Simulation summary

* diamond cubic Si [Fd-3m], Sb on Si's site next to interstitial N, charge +1, spin 1/2, about Cs symmetry, nucleus: Si with 4 Si at 2.33 to 2.36 Å, 3.72 Å from the atom with the most spin, mean of 2 alike: r2SCAN on HSE06 geometries (remark: sensitive to the k-mesh; the isotropic part lacks core polarization) isotropic ²⁹Si hyperfine parameter A_iso -24.5 MHz, ²⁹Si anisotropic hyperfine parameter b (with A∥ = a + 2b) -3.73 MHz
* beta-trisilicon tetranitride [P63/m, #176], As incorporated on the N sublattice (As_N), charge -1, spin 1/2, on the N site with 3 Si at a mean 1.74 Å, about C1 symmetry, nucleus: Si with 4 N at 1.70 to 1.73 Å, 4.75 Å from the atom with the most spin: DD-PBE0 on HSE06 geometries (remark: this charge is never the stable one; the isotropic part lacks core polarization) isotropic ²⁹Si hyperfine parameter A_iso -70.3 MHz, ²⁹Si anisotropic hyperfine parameter b (with A∥ = a + 2b) -3.42 MHz
* 4H-carborundum, H in an interstitial position adjacent to P incorporated on the C sublattice (H_i–P_C), 4H polytype, charge +1, spin 1/2, on the hexagonal site of C, about Cs symmetry, nucleus: Si with 3 C at 1.85 to 1.86 Å, 1 H at 1.95 Å and 1 P at 2.16 Å, 1.95 Å from the atom with the most spin: DD-PBE0 on HSE06 geometries (remark: this charge is never the stable one; the isotropic part lacks core polarization) isotropic ²⁹Si hyperfine parameter A_iso -62.1 MHz, ²⁹Si anisotropic hyperfine parameter b (with A∥ = a + 2b) -3.90 MHz
* low quartz (silicon(IV) oxide), Cu in an interstitial position adjacent to B incorporated on the Si sublattice (Cu_i–B_Si), charge +1, spin 1/2, about C1 symmetry, nucleus: Si with 4 O at 1.58 to 1.65 Å, 2.78 Å from the atom with the most spin: r2SCAN on HSE06 geometries (remark: the isotropic part lacks core polarization) isotropic ²⁹Si hyperfine parameter A_iso 5.04 MHz, ²⁹Si anisotropic hyperfine parameter b (with A∥ = a + 2b) 0.61 MHz